Computed values

| compound | system | functional | remark | initial-state O 1s binding-energy shift (relative to its element's mean in the defect-free film) [eV] | initial-state O 1s binding-energy shift (relative to the same atom without the defect) [eV] |
|---|---|---|---|---|---|
| amorphous Ga-Zn oxide (Ga:Zn = 2:1) | O atom (bonded to 3 Ga; 2.96 Å from the defect) at an O vacancy (charge 0; the missing O was bonded to 2 Ga and 1 Zn; nearest metals Ga at 1.7 Å, Zn at 1.7 Å, Ga at 2.4 Å, Ga at 3.2 Å and Ga at 3.5 Å) | r2SCAN meta-GGA | not checked against measurements; a learned potential made the glass; with the core hole its sign may differ | -0.20 | -0.19 |
| amorphous gallium zinc oxide with an atomic Ga:Zn ratio of 5:1 | O atom (bonded to 3 Ga and 1 Zn; to 3 Ga without the defect; 3.56 Å from the defect) at an O vacancy holding two H (charge +2; as one H on metal and a hydroxyl; the missing O was bonded to 3 Ga; nearest metals Ga at 1.8 Å, Ga at 1.8 Å, Ga at 2.5 Å, Ga at 3.3 Å and Ga at 3.4 Å) | r2SCAN meta-GGA | not checked against measurements; a learned potential made the glass; without the cell's charged background, about 0.2 eV higher per unit of positive charge; with the core hole its sign may differ | 0.82 | 0.59 |
| amorphous gallium zinc oxide with an atomic Ga:Zn ratio of 1:1 | O atom (bonded to 2 Ga and 1 Zn; 2.84 Å from the defect) at an O vacancy (charge +2; the missing O was bonded to 1 Ga and 2 Zn; nearest metals Ga at 2.3 Å, Zn at 2.4 Å, Zn at 2.9 Å, Ga at 2.9 Å and Ga at 3.1 Å) | r2SCAN meta-GGA | not checked against measurements; a learned potential made the glass; without the cell's charged background, about 0.2 eV higher per unit of positive charge; with the core hole its sign may differ | 0.67 | 0.43 |
| a-InGaZnO4 obtained at a quenching rate of 3 K ps⁻¹ | O atom (bonded to 2 In and 2 Ga; to 2 In and 1 Ga without the defect; 3.41 Å from the defect) at an O vacancy with one H 4.4 Å away (charge +1; as H on metal; the missing O was bonded to 2 Ga and 1 Zn; the metals nearest to the vacant site are Ga at 1.8 Å, Ga at 2.0 Å, Zn at 2.7 Å, Zn at 2.9 Å and Zn at 3.2 Å) | r2SCAN meta-GGA | not checked against measurements; a learned potential made the glass; without the cell's charged background, about 0.2 eV higher per unit of positive charge; with the core hole its sign may differ | 0.48 | 0.42 |
| amorphous In-Ga-Zn-O (In:Ga:Zn = 1:3:6) | O atom (bonded to 4 Zn; 3.22 Å from the defect) at interstitial H (charge +1; as a hydroxyl; nearest metals Zn at 2.3 Å, Zn at 2.4 Å, Ga at 2.5 Å, Zn at 2.6 Å and Ga at 2.7 Å) | r2SCAN meta-GGA | not checked against measurements; a learned potential made the glass; without the cell's charged background, about 0.2 eV higher per unit of positive charge; with the core hole its sign may differ | -0.06 | 0.16 |
| amorphous In-Ga-Zn-O (In:Ga:Zn = 1:4:1) | O atom (neighbours Ga at 1.79 Å (which has 3 O), Zn at 1.92 Å (4 O), In at 2.22 Å (6 O); 2.28 Å from the defect) at an O vacancy holding one H (charge +1; as H on metal; the missing O was bonded to 1 In, 1 Ga and 1 Zn; nearest metals Ga at 1.9 Å, In at 2.1 Å, Zn at 2.2 Å, Ga at 3.5 Å and Zn at 3.6 Å) | r2SCAN meta-GGA | not checked against measurements; a learned potential made the glass; without the cell's charged background, about 0.2 eV higher per unit of positive charge; with the core hole its sign may differ | -0.34 | 0.77 |
| amorphous indium gallium oxide with an atomic In:Ga ratio of 1:5 | O atom (bonded to 3 Ga; 2.58 Å from the defect) at interstitial H (charge -1; as H on metal; nearest metals Ga at 1.6 Å, Ga at 1.7 Å, Ga at 2.7 Å, Ga at 3.1 Å and Ga at 3.1 Å) | r2SCAN meta-GGA | not checked against measurements; a learned potential made the glass; usually not the lowest form at this charge; without the cell's charged background, about 0.2 eV higher per unit of positive charge; with the core hole its sign may differ | -0.86 | -0.44 |
| amorphous In-Ga-Zn oxide (In:Ga:Zn = 2:3:1) | O atom (bonded to 1 In and 3 Ga; to 3 Ga without the defect; 2.70 Å from the defect) at an O vacancy holding one H (charge -1; as H on metal; the missing O was bonded to 2 In and 2 Ga; nearest metals In at 1.6 Å, In at 2.1 Å, Ga at 2.2 Å, Ga at 2.3 Å and Zn at 3.4 Å) | r2SCAN meta-GGA | not checked against measurements; a learned potential made the glass; metals trap two of the electrons, and in HSE06 such forms are almost never as stable as charge +1; without the cell's charged background, about 0.2 eV higher per unit of positive charge; with the core hole its sign may differ | 0.47 | -0.27 |
| amorphous indium gallium oxide with an atomic In:Ga ratio of 2:1 | O atom (bonded to 2 In and 1 Ga; 2.58 Å from the defect) at two interstitial H from a split H2 (charge 0; as one H on metal and a hydroxyl; the metals nearest to either H are In at 1.8 Å, Ga at 2.6 Å, In at 2.7 Å, In at 2.7 Å and In at 2.8 Å) | r2SCAN meta-GGA | not checked against measurements; a learned potential made the glass; with the core hole its sign may differ | -0.10 | -0.45 |
| amorphous indium gallium oxide with an atomic In:Ga ratio of 1:2 | O atom (bonded to 3 Ga; 2.77 Å from the defect) at interstitial H (charge -1; as H on metal; nearest metals Ga at 1.6 Å, In at 2.5 Å, Ga at 2.7 Å, Ga at 2.8 Å and In at 3.5 Å) | r2SCAN meta-GGA | not checked against measurements; a learned potential made the glass; usually not the lowest form at this charge; includes a lasting rearrangement of the glass; without the cell's charged background, about 0.2 eV higher per unit of positive charge; with the core hole its sign may differ | -0.01 | -0.05 |
| amorphous indium zinc oxide with an atomic In:Zn ratio of 1:2 | O atom (bonded to 1 In and 3 Zn; 3.06 Å from the defect) at an O vacancy holding one H (charge +1; as H on metal; the missing O was bonded to 3 In and 2 Zn; nearest metals Zn at 1.9 Å, In at 2.1 Å, In at 2.5 Å, In at 2.7 Å and Zn at 2.7 Å) | r2SCAN meta-GGA | not checked against measurements; a learned potential made the glass; without the cell's charged background, about 0.2 eV higher per unit of positive charge; with the core hole its sign may differ | 0.60 | 0.14 |
| amorphous In-Zn oxide (In:Zn = 5:1) | O atom (neighbours In at 2.08 Å (which has 6 O), In at 2.09 Å (5 O), In at 2.17 Å (5 O); 2.35 Å from the defect) at interstitial H (charge -1; as H on metal; nearest metals Zn at 1.7 Å, In at 1.9 Å, In at 2.3 Å, In at 3.1 Å and In at 3.4 Å) | r2SCAN meta-GGA | not checked against measurements; a learned potential made the glass; usually not the lowest form at this charge; without the cell's charged background, about 0.2 eV higher per unit of positive charge; with the core hole its sign may differ | -0.42 | -0.51 |
| amorphous In-Ga-Zn-O (In:Ga:Zn = 3:2:1) | O atom (bonded to 1 In and 2 Ga; 2.18 Å from the defect) at an O vacancy holding one H (charge +1; as H on metal; the missing O was bonded to 1 In, 1 Ga and 2 Zn; nearest metals Ga at 1.9 Å, Zn at 2.3 Å, In at 2.5 Å, Zn at 2.6 Å and Ga at 3.2 Å) | r2SCAN meta-GGA | not checked against measurements; a learned potential made the glass; includes a lasting rearrangement of the glass; without the cell's charged background, about 0.2 eV higher per unit of positive charge; with the core hole its sign may differ | 0.13 | 0.03 |